Simulation summary

freestanding 2H-phase MoS2 monolayer with one Mo atom replaced by W under 4% in-plane biaxial tension by rev-vdW-DF2 (remark: not checked against measurements) => neutral formation energy from bcc W and bcc Mo 0.16 eV